Computed values

Compound & Space group & Case & Functional & Remark & Result \\
\hline
GaN & P63mc & ordered alloy with In on 1 of 4 Ga sites, wurtzite structure, neutral Ga3InN4 cell of symmetry P3m1, In fills whole (0001) planes, in shear on (10-10) along [-12-10], other stresses relaxed & r²SCAN & - & separation of the gallium–nitrogen neighbours most extended by the load when sheared to 17.5% strain 2.043 angstrom; separation of the gallium–nitrogen neighbours most extended by the load when sheared to 21% strain 2.057 angstrom; separation of the gallium–nitrogen neighbours most extended by the load when sheared to 24.5% strain 2.069 angstrom; separation of the gallium–nitrogen neighbours most extended by the load when sheared to 28% strain 2.078 angstrom; separation of the gallium–nitrogen neighbours most extended by the load when sheared to 29.8% strain 2.084 angstrom; separation of the gallium–nitrogen neighbours most extended by the load when sheared to 31.5% strain 2.087 angstrom \\
interstitially incorporated Ga in amorphous Ga2O3 & - & defect charge +1, EF at mid-gap, mean over cells (lowest-energy site in each) & DD-PBE0 on r²SCAN geometries & not checked against measurements; a learned potential made the glass; charge or spin leaves the guest in some cells; an electronic state is unsure & solution energy relative to an isolated Ga atom -3.81 eV \\